DFT results

With PBEsol, we obtain for the Ti-Nb-Mo-Al compound TiNbMoAl (space group P4mm) (strained +1.8% in shear between [001] and [110]) a lowest optical phonon at the zone centre (negative if imaginary) of 156.4 cm⁻¹.

With rSCAN, we obtain for Ta4WC2N3 (space group P3m1) a formation energy of -0.91 eV per atom.

Calculations on thallium monochloride (space group Cmcm) with rev-vdW-DF2 yield a lowest optical phonon at the zone centre (negative if imaginary) of 21.69 cm⁻¹.

With PBEsol, we obtain for PbB2ZrS3O3 (space group P1) a static dielectric constant of 19.5.

Calculations on the Ni-Ir compound NiIr5 (space group P-6m2) with PBEsol yield a bulk modulus of 355 GPa.

With MEAM (force field), we obtain for the Ti-Pd compound TiPd2 (space group I4/mmm) (ε_[001] = -3%, uniaxial) (remark: without LO-TO splitting) a highest zone-center phonon frequency of 289 cm⁻¹.

Calculations on rhombohedral perovskite potassium metaniobate (biaxially strained by +1.6% in the (11-20) plane) with GLLB-SC yield a calculated smallest direct gap of 5.361 eV.

Calculations on AlB2-type hafnium diboride with r2SCAN yield a density of states within about 0.4 eV of the Fermi level of 0.091 states/eV per atom, a Drude plasma energy (mean over directions) of 4.774 eV, a Drude plasma energy (in the basal plane) of 4.841 eV, a Drude plasma energy (along c) of 4.637 eV, a resistivity times mean free path, ρλ (mean over directions) of 22.20 10⁻¹⁶ Ω m² and a resistivity times mean free path, ρλ (in the basal plane) of 21.55 10⁻¹⁶ Ω m².

With vdW-DF-cx, we obtain for Al4P2AsSb (space group Amm2) (-1.5% biaxial strain in the (001) plane) a calculated smallest direct gap of 0.570 eV.

With optB88-vdW, we obtain for L11 PtPd (space group R-3m) (remark: without LO-TO splitting) a highest zone-center phonon frequency of 207 cm⁻¹.

Calculations on BeAl2Se4 (space group I-4) with PBEsol yield a volume of 21.8 Å³ per atom.

With PBEsol, we obtain for the potassium copper phosphide K3Cu3P2 (space group R-3m) (remark: doubtful) a mean electronic relative permittivity of 7.812 and a long-wavelength refractive index (mean over directions) of 2.795.

With MGGAC, we obtain for the niobium vanadium phosphide NbVP (space group P-62m) a density of states within about 0.2 eV of the Fermi level of 0.474 states/eV per atom.

With r2SCAN+D4, we obtain for ZnPSe2S (space group P-1) a formation energy of -0.45 eV per atom.

Calculations on tristrontium diarsenide (space group P-3m1) with PBEsol (remark: without LO-TO splitting) yield a highest zone-center phonon frequency of 160 cm⁻¹.

With PBEsol, we obtain for AgCaScF6 (space group P3) a lowest optical phonon at the zone centre (negative if imaginary) of 17.12 cm⁻¹, a mean electronic relative permittivity of 3.115, a long-wavelength refractive index (mean over directions) of 1.765 and a birefringence (extraordinary less ordinary index) of 0.043.